DFT results

r2SCAN+rVV10//rev-vdW-DF2 gives EtCpH on Rh(211) (EtCpH: 1-ethylcyclopentadiene) (remark: the same calculation in rev-vdW-DF2 missed its lab check on binding energies; the slab's lower magnetic state isn't used) a harmonic Gibbs free energy of adsorption at 10 Pa and 200 °C of -1.94 eV, a harmonic Gibbs free energy of adsorption at 10 Pa and 300 °C of -1.65 eV and a harmonic Gibbs free energy of adsorption at 10 Pa and 400 °C of -1.36 eV.
r2SCAN+rVV10//rev-vdW-DF2 gives PH₃* on Al/Ni-terminated NiAl(110) (remark: the same calculation in rev-vdW-DF2 missed its lab check on binding energies) a harmonic Gibbs free energy of adsorption at 10 Pa and 200 °C of 0.03 eV, a harmonic Gibbs free energy of adsorption at 10 Pa and 300 °C of 0.26 eV and a harmonic Gibbs free energy of adsorption at 10 Pa and 400 °C of 0.48 eV.
optB88-vdW//rev-vdW-DF2 gives MoO₂I adsorbed on the (110) facet of Mo₃Si with Si as the terminating layer (remark: the same calculation in rev-vdW-DF2 missed its lab check on binding energies) a harmonic Gibbs free energy of adsorption at 10 Pa and 200 °C of -3.11 eV, a harmonic Gibbs free energy of adsorption at 10 Pa and 300 °C of -2.80 eV and a harmonic Gibbs free energy of adsorption at 10 Pa and 400 °C of -2.50 eV.
RPBE//rev-vdW-DF2 gives atomic Cl adsorbed on Mo(321) (remark: the same calculation in rev-vdW-DF2 missed its lab check on binding energies) a harmonic Gibbs free energy of adsorption at 10 Pa and 200 °C of -3.28 eV, a harmonic Gibbs free energy of adsorption at 10 Pa and 300 °C of -3.07 eV and a harmonic Gibbs free energy of adsorption at 10 Pa and 400 °C of -2.87 eV.